When monoclinic O4 Sc1 Ta1 (space group No. 14) is calculated with RPA@r2SCAN, the E_f is -3.41 eV atom⁻¹. When orthorhombic Co1 Cu1 Pt8 (space group No. 65) is calculated with MACE-MPA-0 (machine-learned potential), the E_f is -0.05 eV atom⁻¹.